First-principles data

At the rev-vdW-DF2 level, AlH3(N(CH3)3)* → AlH2(N(CH3)3)* + H* on Rh(111) precovered with 6.0 Cl per nm² (in-plane cell area 1.01 nm²) (remark: the saddle has no imaginary mode on a rigid slab; the saddle is mainly another motion than the bond's breaking) shows a d(Al–H) at the transition state for the bond being cleaved of 1.91 Å, a q_Bader(ads) at the TS of 1.24 e and a ZPE correction to the forward barrier of -0.04 eV. At the rev-vdW-DF2 level, AlH3Cl(ads) → AlH2Cl(ads) + H(ads) on Al-terminated Ni2Al3(10-11) shows a d(Al–H) at the transition state for the bond being cleaved of 3.14 Å, a transition-state imaginary-mode wavenumber with immobile slab atoms, sign dropped of 326 1/cm, a q_Bader(ads) at the TS of -1.80 e and a ZPE correction to the forward barrier of -0.09 eV. At the rev-vdW-DF2 level, the reaction AlH(CH3)2* → Al(CH3)2* + H* on Al/Rh-terminated RhAl(110) precovered with 7.9 CH3 per nm² (1.01 nm² cell) (remark: the surface itself rearranges; the layer rearranges into a higher form than its reference, and a lower one may exist) shows a d(Al–H) at the transition state for the bond being cleaved of 2.61 Å, a transition-state imaginary-mode wavenumber with immobile slab atoms, sign dropped of 478 1/cm, a q_Bader(ads) at the TS of 0.35 e and a ZPE correction to the forward barrier of 0.02 eV.